{"compound": "Mg3Cd2Be5Te10", "space_group": "P1", "method": "r2SCAN+rVV10", "average volume per atom [Å^3/atom]": 28}
{"compound": "H8Si9C4O15F6", "space_group": "P1", "method": "r2SCAN", "formation energy from the elements [eV per atom]": -2.3}
{"compound": "MnNi3Al4", "space_group": "R-3m", "system": "(01-18) surface", "method": "r2SCAN", "work function [eV]": 4.7}
{"compound": "Nd2SmTaN4", "space_group": "C2/c", "method": "PBEsol", "average volume per atom [Å^3/atom]": 14}
{"compound": "TlPbIn9Hf3(BO3)14", "space_group": "R3", "method": "r2SCAN", "bulk modulus [GPa]": 126}
{"compound": "Nb2Fe2GeSi", "space_group": "Pmc21", "method": "r2SCAN", "shear modulus of elasticity [GPa]": 95, "Young's modulus E [GPa]": 241}
{"compound": "TaRuSi", "space_group": "Pnma", "system": "(111) facet", "method": "r2SCAN", "work function [eV]": 4.5}
{"compound": "Rb2TeCl2F4", "space_group": "P-1", "method": "r2SCAN", "formation energy from the elements [eV per atom]": -2.3}
{"compound": "CuGa2O3(OH)", "space_group": "P21/c", "method": "HSE06", "calculated E_g [eV]": 2.8}
{"compound": "Tl3In5S8", "space_group": "Cc", "method": "r2SCAN", "ρ [g/cm³]": 5.29, "energy above the convex hull of competing phases [meV/atom]": 38, "E_coh per atom [eV per atom]": 3.29}
{"compound": "SiS2", "space_group": "P21/c", "method": "r2SCAN+D4", "bulk modulus [GPa]": 17}
{"compound": "Ba7Hf4O13(O2)2", "space_group": "C2/c", "system": "gap: HSE06, wavelength: 589, thickness: 500", "method": "r2SCAN with spin-orbit coupling, by independent particles and with the shift to HSE06's gap, at 589 nm", "refractive index n at 589 nm with SOC (below the direct band gap)": 2.00, "optical birefringence at λ = 589 nm (spin-orbit interaction included, provided ħω is below the direct bandgap)": 0.011}